Simulation summary

crystal  symmetry  case  method  remark  result
Y4RuPt3  P4/mmm  -  DFT-PBEsol  -  density of states within about 0.2 eV of the Fermi level 0.408 states/eV per atom; shear modulus (Hill average) 45.03 GPa; Young's modulus (Hill average) 120.6 GPa; elastic constant C11 190.0 GPa; elastic constant C12 85.76 GPa; elastic constant C13 97.74 GPa
N2 S1 Ti2(010) surface  Cmc2_1  5.9 Å thick film  DFT-HSE06  -  electron affinity 3.34 eV
Bi2 Nb4 Si1  I4/mcm  -  rev-vdW-DF2  doubtful: it includes the strain energy of another functional's geometry  formation energy -0.15 eV/atom
Zr5Pb3As  P63/mcm  Sn substituting for As, 1 in 4  DFT-r2SCAN  -  density of states within about 0.4 eV of the Fermi level 0.501 states/eV per atom
TmAu2  I4/mmm  (001) surface, 9.0 Å film  PBEsol+SOC  -  magnetic moment 0.39 μB/atom
Mg2 Se5 Zn3(100) surface  I-4m2  8.1 Å thick film  DFT-HSE06  -  ionization potential 6.57 eV
Li1 Nb3 O12 Sr4  Im-3m  -  DFT-HSE06  -  density 5.313 g/cm³; mean distance to the nearest neighbour 2.127 Å; lattice constant a 8.030 Å; mean distance from Nb to its 6 nearest neighbours 1.969 Å
TaNi2Si2  Fmmm  -  DFT-r2SCAN  -  density of states within about 0.4 eV of the Fermi level 0.484 states/eV per atom